DFT results

Within HSE06, the (101) facet of YGeS (P4/nmm, no. 129) (17.2 Å thick) is found to have a WF of 4.36 eV. Within AM05, L12 TiAl<sub>3</sub> (Pm-3m, no. 221) is found to have a D(E) averaged from about 0.4 eV below to about 0.4 eV above E<sub>F</sub> of 0.560 states/eV per atom. Within r2SCAN, YAgIn<sub>5</sub> (P4/mmm, no. 123) is found to have a length of lattice vector a of 4.817 Å and a unit-cell parameter c of 7.417 Å. Within PBEsol, a neutral Ta vacancy (next to 4 Au, 4 Nb and 6 Ta) in Ta<sub>3</sub>Nb<sub>2</sub>Au (P4/mmm, no. 123) (relative to the pure elements, supercell of 24 atoms) is found to have a formation enthalpy of 2.13 eV. Within PBEsol, a 2D form of WMoS<sub>3</sub>Se (remark: doubtful) is found to have an ionisation energy of 5.47 eV. Neutral interstitial Mg in MgYSn<sub>2</sub> (I-42m, no. 121) (calculated in a cell of 32 atoms) was studied in LAK, where its D(E) averaged from about 0.4 eV below to about 0.4 eV above E<sub>F</sub> equals 0.280 states/eV per atom. Neutral Zn on the Pt site (site 3 of 3) in Pt<sub>5</sub>AuZn<sub>2</sub> (Pbam, no. 55) (relative to the pure elements, supercell of 32 atoms) was studied in HSE06 (remark: doubtful: it includes the strain energy of another functional's geometry), where its formation enthalpy equals -0.89 eV. Within PET-OMAD-S (machine-learned potential), Ag2Al (C2/c) is found to have a formation energy per atom of -0.12 eV atom⁻¹. Within r2SCAN, Zn on the In site (9-fold site) in Ni<sub>2</sub>AgIn (P-6m2, no. 187) (1/9 substitution) is found to have a length of lattice vector a of 5.045 Å, a unit-cell parameter c of 8.805 Å, an average bond length at the dopant site (9 nearest neighbors) of 2.657 Å and a relative change in volume per atom of -0.990 %. A neutral In vacancy (site 5 of 7) in In<sub>7</sub>P<sub>3</sub>AsSb<sub>3</sub> (Cm, no. 8) (relative to the pure elements, supercell of 42 atoms) was studied in r2SCAN, where its formation enthalpy equals 2.06 eV. Within EAM (force field), Ti<sub>5</sub>CuNi<sub>2</sub> (I4/mmm, no. 139) is found to have a V/N of 15.3 Å3/atom. Ba<sub>2</sub>SnBi<sub>2</sub> (Immm, no. 71) was studied in r2SCAN+D3(BJ) (remark: doubtful: it includes the strain energy of another functional's geometry), where its formation energy per atom equals -0.86 eV atom⁻¹. Within optB86b-vdW, Hg substituting for Al (site 2 of 4) in kyanite (Al2SiO5) (P-1) (1 in 8) is found to have a total spin magnetic moment of the cell of 0.999 μB and a maximum spin magnetic moment on a single atom of 0.243 μB. Cs<sub>3</sub>IrH<sub>6</sub> (Fm-3m, no. 225) was studied in r2SCAN+D3(BJ)+SOC, where its V/N equals 18.4 Å3/atom. Within PET-OMat-S (machine-learned potential), Ca<sub>6</sub>Zn<sub>5</sub>Sn (Immm, no. 71) (remark: without LO-TO splitting) is found to have a maximum zone-center phonon frequency (no LO-TO splitting) of 183 cm^-1. Within GAM, Al on the Ge site (next to 3 Ge and 1 Sn) in Sn<sub>5</sub>Ge<sub>3</sub>Si<sub>4</sub> (P3m1, no. 156) (1/9 substitution) is found to have a computed electronic gap between occupied and empty levels of 0.000 eV. Within PBEsol, a neutral Si vacancy (site 2 of 2) in a sheet of SiAs<sub>2</sub> (calculated in a cell of 48 atoms) is found to have a conduction band minimum below the vacuum level of 4.74 eV. Al5As4Bi (I-4) was studied in HSE06 (remark: doubtful), where its electron effective mass m* equals 0.31 m0. Within LDA, a (110) film of Co2Pt2NiAl (about 8 Å thick, with Cu for the outermost Al) is found to have a magnetic moment of 0.65 μ_B/atom. A neutral Cu interstitial in Sc2FeS4 (I41/amd) (28-atom cell) was studied in PBEsol (remark: doubtful: a reported test of magnetic order or of stability may not show what is said of it), where its maximum host-atom displacement equals 2.021 Å. Within HSE06, a neutral In-on-As antisite (next to 4 Ga) in InGaAs2 (Pmm2) (24-atom cell, from the pure elements) (remark: doubtful: it includes the strain energy of another functional's geometry) is found to have a formation enthalpy of 2.62 eV. Within HSE06, the (100) facet of Ca<sub>2</sub>PtAu (P2<sub>1</sub>/m, no. 11) (10.8 Å thick) (remark: doubtful) is found to have a D(E) averaged from about 0.2 eV below to about 0.2 eV above E<sub>F</sub> of 0.312 states/eV per atom. Within optB86b-vdW, the (010) facet of TaW<sub>3</sub> (Immm, no. 71) (4.5 Å thick) is found to have a D(E) averaged from about 0.2 eV below to about 0.2 eV above E<sub>F</sub> of 1.222 states/eV per atom. Within B1WC, a neutral O vacancy in layered antiperovskite Li7O2Br3 (I4/mmm) (24-atom cell) is found to have a computed widest gap in the density of states around E<sub>F</sub> of 3.271 eV and a computed electronic gap between occupied and empty levels of 2.256 eV.